Simulation summary

formula, space group, method, remark, result
Ar2LuInF6, Fm-3m, r2SCAN meta-GGA, -, volume 15.5 Å³ per atom
Bi₂ZrCs₂, Ibam, GGA-PBE, -, volume 51.0 Å³ per atom
AgCo2F6, C2/m, r2SCAN+U, -, formation energy -1.99 eV per atom
NiGeTe, Pca2₁, r2SCAN meta-GGA, -, formation energy -0.12 eV per atom
In₂Ca₃Te₄, P-3m1, HSE06 hybrid DFT, -, calculated band gap 0.90 eV
Ru₂Lu, P6₃/mmc, r2SCAN meta-GGA, -, formation energy -0.39 eV per atom
PtIrNaP₂, P3₁21, GGA-PBE, -, density 8.45 g/cm³; energy above competing phases 28 meV/atom; cohesive energy 4.73 eV/atom; states at Fermi level 0.06 per eV per atom
Fe₂AcLaO₆, R-3, r2SCAN+U, -, net magnetic moment 0.00 μB per atom
Al₃AuZr₂, P6₃/mmc, r2SCAN meta-GGA, -, net magnetic moment 0.13 μB per atom
PbNaF₃, R3c, HSE06 hybrid DFT, -, calculated band gap 5.74 eV
MoMgF₆, R-3, r2SCAN+U, the magnetic order is undecided, net magnetic moment 0.25 μB per atom
PtGdAs, P6₃mc, r2SCAN meta-GGA, -, bulk modulus 117 GPa